First-principles data

Task: estimate the r2SCAN+D3(BJ) result for CaCdF2Cl2 [P2/m].
Answer: highest Γ-point phonon frequency of the simulation cell 377.9 cm-1 and formation energy referenced to the R-3m phases of CdFCl and CaFCl -3.944 meV per atom

Task: estimate the PET-MAD-S 1.6 (machine-learned potential) result for AuAg [C2/m].
Answer: highest Γ-point phonon frequency of the simulation cell 147.0 cm-1

Task: estimate the PET-OMat-S (machine-learned potential) result for SrCaRh3Zn [R3m].
Answer: highest Γ-point phonon frequency of the simulation cell 222.8 cm-1 and formation energy referenced to the R-3m phases of Sr2Rh3Zn and Ca2Rh3Zn 7.549 meV per atom

Task: estimate the MEAM (force field) result for MnCoNi3 [Cm].
Answer: highest Γ-point phonon frequency of the simulation cell 302.3 cm-1

Task: estimate the PET-OMAD-S (machine-learned potential) result for Ga2InAsSb2 [Imm2].
Answer: highest Γ-point phonon frequency of the simulation cell 221.6 cm-1

Q: What does PET-OMat-S (machine-learned potential) give for PbGeSi4 [Cm]?
A: The highest Γ-point phonon frequency of the simulation cell is 480.6 cm-1.

Task: estimate the PET-OMat-S (machine-learned potential) result for Co2NiZnN [P4/mmm].
Answer: highest Γ-point phonon frequency of the simulation cell 684.0 cm-1

Task: estimate the DFT (r2SCAN) result for ordered Sr0.75Ca0.25AuAs [C2/m].
Answer: highest Γ-point phonon frequency of the simulation cell 201.0 cm-1

Q: What does DFT (r2SCAN) give for ordered HfSi0.5Ge0.5O4 [I-4m2]?
A: The highest Γ-point phonon frequency of the simulation cell is 987.6 cm-1 and the formation energy referenced to the I41/amd phases of HfSiO4 and HfGeO4 is 6.445 meV per atom.

Q: What does hybrid DFT (HSE06) give for InFeF6 [P-1] (uniaxial strain ε = -0.5% along [11-20])?
A: The highest Γ-point phonon frequency of the simulation cell is 636.5 cm-1 and the maximum spin magnetic moment on a single atom is 4.290 μB.

Q: What does HSE06+D3(BJ) give for ordered Al0.5In0.5OCl [Pmm2]?
A: The highest Γ-point phonon frequency of the simulation cell is 757.3 cm-1.

Q: What does DFT-PBEsol give for NiCN2 (nickel carbodiimide) [P-6m2] (pressurized to 16 GPa)?
A: The highest Γ-point phonon frequency of the simulation cell is 2006 cm-1 and the maximum spin magnetic moment on a single atom is 0.000 μB.

Task: estimate the MACE-MPA-0+D3(BJ) (machine-learned potential) result for Sn2Pb4SiO8 [I-4m2].
Answer: highest Γ-point phonon frequency of the simulation cell 802.0 cm-1

Task: estimate the SevenNet-l3i5 (machine-learned potential) result for Sc3PtCu2 [P2/m].
Answer: highest Γ-point phonon frequency of the simulation cell 214.8 cm-1

Q: What does hybrid DFT (HSE06) give for RbKAgAs [P21/m]?
A: The highest Γ-point phonon frequency of the simulation cell is 216.9 cm-1.

Q: What does DFT-PBEsol give for BaSbO3 [R-3]?
A: The highest Γ-point phonon frequency of the simulation cell is 568.2 cm-1.

Q: What does PET-OMat-S (machine-learned potential) give for HfV2Al4 [I4/mmm]?
A: The highest Γ-point phonon frequency of the simulation cell is 400.1 cm-1.

Task: estimate the hybrid DFT (HSE06) result for ordered Mg0.75Zn0.25Se [Cm].
Answer: highest Γ-point phonon frequency of the simulation cell 320.7 cm-1

Q: What does DFT (r2SCAN) give for InGaAlPAs2 [Cm]?
A: The highest Γ-point phonon frequency of the simulation cell is 416.1 cm-1 and the formation energy referenced to the Cm phases of Ga2AlPAs2 and In2AlPAs2 is 2.663 meV per atom.

Task: estimate the MACE-MPA-0 (machine-learned potential) result for GaAlTe2Se [Cm].
Answer: highest Γ-point phonon frequency of the simulation cell 323.2 cm-1

Task: estimate the SevenNet-l3i5 (machine-learned potential) result for Ca3SeSi3 [Cmmm].
Answer: highest Γ-point phonon frequency of the simulation cell 587.0 cm-1

Task: estimate the PBE0 result for NaLiPbGeS4 [I-4].
Answer: highest Γ-point phonon frequency of the simulation cell 397.5 cm-1

Q: What does rVV10 give for ordered InTe0.5Se0.5 [P1]?
A: The highest Γ-point phonon frequency of the simulation cell is 187.2 cm-1 and the formation energy referenced to the C2/m phases of InSe and InTe is 11.31 meV per atom.

Task: estimate the DFT-PBEsol result for ordered Mg0.25Cd0.25Zn0.5Te0.25Se0.75 [Cm].
Answer: highest Γ-point phonon frequency of the simulation cell 292.5 cm-1 and formation energy referenced to the I-42m phases of MgCdZn2Te4 and MgCdZn2Se4 9.973 meV per atom